Simulation summary

[PBEsol+DMFT] Ca3VO4 in P2/c: largest lasting moment of a d shell in the paramagnet = 2.930 μB, largest instantaneous moment of a d shell = 3.001 μB
[PET-OMat-S+D3(BJ) (machine-learned potential)] Sn7GeAs8Se8 in P2, 2 GPa: volume = 26.0 Å³/atom